Task: estimate the r2SCAN result for cubic Sc3InO [Pm-3m].
Answer: incompressibility 106 GPa

Q: What does r2SCAN+rVV10 give for trigonal KNaSO4 [P3m1]?
A: The incompressibility is 44 GPa.

Task: estimate the r2SCAN+U result for Sr3Ga2P4 [C2/c].
Answer: incompressibility 54 GPa

Task: estimate the r2SCAN result for rorisite (CaClF).
Answer: incompressibility 56 GPa